DFT results

With MGGAC, we obtain for bismuth sulfide (space group R$\bar{3}$m) (remark: doubtful: the average over energy may be far from the value at the Fermi level itself, and can even change the other way) an electronic DOS in a window of about ±0.2 eV centered on the Fermi energy of 0.167 states/eV per atom.
Calculations on NbRu$_{3}$ (space group I4/mmm) with r2SCAN meta-GGA yield an electronic DOS in a window of about ±0.2 eV centered on the Fermi energy of 1.009 states/eV per atom and an average Fermi velocity of 4.618 10⁵ m/s.
Calculations on RhNi$_{2}$Pt$_{2}$ (space group C2/m) with PBEsol+SOC yield an electronic DOS in a window of about ±0.2 eV centered on the Fermi energy of 1.656 states/eV per atom, a maximum spin magnetic moment on a single atom of 0.576 μ_B and a maximum on-site orbital magnetic moment (absolute value) of 0.037 μ_B.
Calculations on Mo$_{8}$Ru (space group I4/mmm) with DFT-LDA yield an electronic DOS in a window of about ±0.2 eV centered on the Fermi energy of 0.916 states/eV per atom.
Calculations on Hf3Fe (space group Cmcm) with LDA+SOC yield an electronic DOS in a window of about ±0.2 eV centered on the Fermi energy of 1.126 states/eV per atom.
With HSE06 hybrid DFT, we obtain for Zr2FeIr2CoAl2 (space group P-4m2) (+1.5% uniaxial strain along [001], other dimensions held) an electronic DOS in a window of about ±0.2 eV centered on the Fermi energy of 0.111 states/eV per atom, an electron spin polarization in an energy window around E$_{F}$ of 99.99 % and a maximum spin magnetic moment on a single atom of 1.627 μ_B.
Calculations on Si3Ru2C2N3 (space group R3m) (at 16 GPa) with DFT (PBEsol) yield an electronic DOS in a window of about ±0.2 eV centered on the Fermi energy of 0.424 states/eV per atom.
With DFT (PBEsol), we obtain for Hf$_{2}$MnFe$_{3}$ (space group R$\bar{3}$m) an electronic DOS in a window of about ±0.2 eV centered on the Fermi energy of 0.988 states/eV per atom, an electron spin polarization in an energy window around E$_{F}$ of 19.23 % and a maximum spin magnetic moment on a single atom of 1.591 μ_B.
Calculations on NiAuAgSn$_{2}$ (space group P3m1) (at the lattice parameters of PdAuAgSn$_{2}$) with r2SCAN meta-GGA yield an electronic DOS in a window of about ±0.2 eV centered on the Fermi energy of 0.325 states/eV per atom.
With DFT (PBEsol), we obtain for La4PtZn2Pd (space group Pmm2) (on the lattice of La4PtNi2Pd) an electronic DOS in a window of about ±0.2 eV centered on the Fermi energy of 1.032 states/eV per atom.
Calculations on La4Zn2In (space group R-3m) with WC yield an electronic DOS in a window of about ±0.2 eV centered on the Fermi energy of 1.149 states/eV per atom.
Calculations on Sr$_{4}$Se$_{3}$ (space group R$\bar{3}$m) with rev-vdW-DF2 yield an electronic DOS in a window of about ±0.2 eV centered on the Fermi energy of 0.254 states/eV per atom.
Calculations on Hf$_{4}$N$_{3}$ (space group R$\bar{3}$m) (biaxially strained by -3% in the (0001) plane) with DFT (PBEsol) yield an electronic DOS in a window of about ±0.2 eV centered on the Fermi energy of 0.489 states/eV per atom, an elastic strain energy of 37.91 meV per atom and a mean in-plane stress σ$_{∥}$ (positive = tensile) of -15.89 GPa.
Calculations on Ti$_{2}$ZrCo$_{3}$ (space group P4/mmm) with r2SCAN meta-GGA yield an electronic DOS in a window of about ±0.2 eV centered on the Fermi energy of 0.786 states/eV per atom, a G$_{H}$ of 57.74 GPa, a Young's modulus (Voigt–Reuss–Hill average) of 156.4 GPa, an elastic constant C$_{11}$ of 246.9 GPa, an elastic constant C$_{12}$ of 176.9 GPa and an elastic constant C$_{13}$ of 110.0 GPa.
Calculations on Cu3BiSe4 (space group P-43m) with rev-vdW-DF2 yield an electronic DOS in a window of about ±0.2 eV centered on the Fermi energy of 0.619 states/eV per atom.
With DFT (PBEsol), we obtain for RuGaO3 (space group R-3) an electronic DOS in a window of about ±0.2 eV centered on the Fermi energy of 0.436 states/eV per atom, an electron spin polarization in an energy window around E$_{F}$ of -94.33 % and a maximum spin magnetic moment on a single atom of 0.876 μ_B.
Calculations on Sr2MgGa2As4 (space group C2/m) (+4.5% shear strain between [100] and [010]) with DFT (PBEsol) yield an electronic DOS in a window of about ±0.2 eV centered on the Fermi energy of 0.194 states/eV per atom, an elastic strain energy of 4.069 meV per atom and a shear stress σ$_{s}$ of 1.237 GPa.
With sX-LDA, we obtain for Zr$_{3}$S$_{3}$Se$_{2}$Te (space group P3m1) (biaxially strained by +1.6% in the (0001) plane) an electronic DOS in a window of about ±0.2 eV centered on the Fermi energy of 0.171 states/eV per atom.
With DFT (PBEsol), we obtain for CaSc2FeS6 (space group R-3) an electronic DOS in a window of about ±0.2 eV centered on the Fermi energy of 0.528 states/eV per atom, an electron spin polarization in an energy window around E$_{F}$ of -78.50 % and a maximum spin magnetic moment on a single atom of 1.461 μ_B.
With r2SCAN+rVV10, we obtain for W$_{4}$Mo$_{3}$ (space group I4/mmm) (+2% axial strain along [110] at fixed cross-section) (remark: doubtful) an electronic DOS in a window of about ±0.2 eV centered on the Fermi energy of 0.446 states/eV per atom.
With HSE06 hybrid DFT, we obtain for Zr3NbAl2C2 (space group P3m1) (+2% biaxial strain in the (0001) plane, other dimensions held) an electronic DOS in a window of about ±0.2 eV centered on the Fermi energy of 0.242 states/eV per atom.
With HSE06 hybrid DFT, we obtain for ScAgCu4 (space group F-43m) an electronic DOS in a window of about ±0.2 eV centered on the Fermi energy of 0.464 states/eV per atom.
With HISS+SOC, we obtain for W$_{3}$Si$_{2}$ (space group P4/mbm) (biaxially strained by +1% in the (001) plane) an electronic DOS in a window of about ±0.2 eV centered on the Fermi energy of 0.347 states/eV per atom, an elastic strain energy of 3.135 meV per atom and a mean in-plane stress σ$_{∥}$ (positive = tensile) of 3.533 GPa.
With N12-SX, we obtain for SrMg6Al2 (space group P4/mmm) (-0.75% biaxial strain in the (001) plane) (remark: doubtful) an electronic DOS in a window of about ±0.2 eV centered on the Fermi energy of 0.310 states/eV per atom.